Computed values

Task: estimate the LDA result for the (110) facet of Sc<sub>2</sub>NiGa (space group No. 123) (slab thickness = 9.1 Å).
Answer: density of electronic states g(E) within roughly 0.2 eV on either side of the Fermi level 0.829 states/eV per atom

Task: estimate the r2SCAN result for Pb substituting for Sr (12-fold site) in Ruddlesden–Popper Sr<sub>3</sub>Ti<sub>2</sub>O<sub>7</sub> (space group No. 139) (on 1 of 12 sublattice sites).
Answer: a 3.906 Å, c 20.36 Å, avg. dopant–NN distance (12 neighbors) 2.785 Å and relative change in volume per atom 0.269 %

Task: estimate the HSE06 result for the (100) facet of Fr<sub>2</sub>MgF<sub>4</sub> (space group No. 139) (slab thickness = 8.4 Å).
Answer: calculated electronic band gap 6.2 eV

Task: estimate the LDA result for the (010) facet of InAl<sub>2</sub>N<sub>3</sub> (space group No. 9) (slab thickness = 14.6 Å) (remark: doubtful: it includes the strain energy of another functional's geometry).
Answer: E<sub>surf</sub> 2.1 J/m²

Q: What does PBEsol give for La2Pd2Te (space group P4/mbm)?
A: The cell volume per atom is 24 Å³ per atom.

Q: What does LDA give for Sc<sub>2</sub>PBi (space group No. 194)?
A: The density of electronic states g(E) within roughly 0.4 eV on either side of the Fermi level is 0.525 states/eV per atom.

Task: estimate the HSE06 result for Cd substituting for Al (3-fold site) in PdAl<sub>3</sub> (space group No. 11) (dopant: Cd, 3.33%).
Answer: density of electronic states g(E) within roughly 0.4 eV on either side of the Fermi level 0.216 states/eV per atom

Task: estimate the PET-OMAD-S (machine-learned potential) result for the (100) facet of Zr<sub>2</sub>Sb (space group No. 139) (slab thickness = 6.1 Å).
Answer: E<sub>surf</sub> 1.6 J/m²

Q: What does BEEF-vdW give for a neutral H interstitial defect in Ba<sub>3</sub>Cu<sub>3</sub>Si<sub>2</sub> (space group No. 166) (supercell size: 32 atoms, reference: pure elements) (remark: doubtful: it includes the strain energy of another functional's geometry)?
A: The E<sub>f</sub> is 0.4 eV.

Task: estimate the r2SCAN result for Cd substituting for Mg (13-fold site) in Mg<sub>2</sub>Hf<sub>2</sub>Pt<sub>3</sub> (space group No. 160) (on 1 of 8 sublattice sites).
Answer: substitutional energy 0.8 eV

Task: estimate the PBEsol result for a neutral N interstitial defect in Ba<sub>3</sub>ScTi<sub>2</sub>O<sub>9</sub> (space group No. 164) (30-site supercell).
Answer: density of electronic states g(E) within roughly 0.4 eV on either side of the Fermi level 0.018 states/eV per atom, M<sub>tot</sub> per cell 1 μ_B and maximum spin magnetic moment on a single atom 0.334 μ_B

Task: estimate the PBEsol result for the (110) facet of NiCu<sub>2</sub>Zn<sub>3</sub> (space group No. 123) (slab thickness = 7.5 Å).
Answer: calculated electronic band gap 0.0 eV

Q: What does PBEsol give for V11Fe (space group Immm)?
A: The calculated electronic band gap is 0.0 eV.

Task: estimate the PBEsol+DMFT result for Ni3Cu2 (space group R-3m).
Answer: largest long-lived d-shell local moment in the paramagnetic state 0.319 μ_B, max. instantaneous d moment 1.033 μ_B and quasiparticle mass enhancement factor m*/m<sub>b</sub> 2.159

Task: estimate the HISS result for a neutral Ca-site vacancy (next to 10 Ag and 8 Zn) in Ca<sub>2</sub>Ag<sub>5</sub>Zn<sub>5</sub> (space group No. 47) (24-site supercell).
Answer: density of electronic states g(E) within roughly 0.4 eV on either side of the Fermi level 0.345 states/eV per atom

Q: What does rev-vdW-DF2 give for the (11-20) surface of V4SnC2Se (space group P-6m2) (7.7 Å film) (remark: doubtful: it includes the strain energy of another functional's geometry)?
A: The E<sub>surf</sub> is 2.1 J/m².